DFT results

We ran r2SCAN+rVV10 on HgPbSe2 in P3m1 and found that its net magnetic moment μ is 0.00 μ_B/atom.
We ran DFT (r2SCAN) on Ta3NbC4 in R-3m and found that its majority-minus-minority spin polarisation of the current is 0.00 %, its minimum directional plasma frequency is 7.16 eV, its max. eigenvalue of the ω_p tensor is 7.67 eV, its ρ_0λ is 8.0 10⁻¹⁶ Ω m², its product of bulk resistivity and mean free path along the most favourable axis is 7.7 10⁻¹⁶ Ω m² and its ρλ along the worst axis is 8.7 10⁻¹⁶ Ω m².
We ran Meep, on r2SCAN on ReB2-type manganese diboride and found that its wire-grid PER at 365 nm is 45.6 dB and its WGP transmittance at 365 nm is 61 %.
We ran DFT (r2SCAN) on MoN2Zr in Pnma and found that its modulus of elasticity in shear is 161 GPa and its Young's modulus E is 407 GPa.
When orthorhombic distrontium silicide in Pnma is calculated with DFT (r2SCAN), the modulus of elasticity in shear is 19 GPa and the Young's modulus E is 47 GPa.
We ran DFT (PBEsol) on Fr2Rb2Se in R-3m and found that its net magnetic moment μ is 0.00 μ_B/atom.
We ran r2SCAN+rVV10 on ordered Sn0.5Ge0.5Te in P2/m (remark: without scattering by electrons) and found that its κ_L along a at room temperature (BTE, r2SCAN) is 3.17 W m⁻¹ K⁻¹, its b-axis lattice thermal conductivity at room temperature from the Boltzmann transport equation with r2SCAN is 4.51 W m⁻¹ K⁻¹, its phonon thermal conductivity along the c axis at room temperature from r2SCAN Boltzmann transport calculations is 0.92 W m⁻¹ K⁻¹, its average LTC at room temperature excluding isotope scattering, from r2SCAN Boltzmann transport calculations is 2.84 W m⁻¹ K⁻¹ and its κ_L along the highest-κ direction at room temperature (r2SCAN, BTE) is 4.51 W m⁻¹ K⁻¹.
We ran r2SCAN+U on BiMnO(PO4) in P-1 and found that its compression modulus is 68 GPa.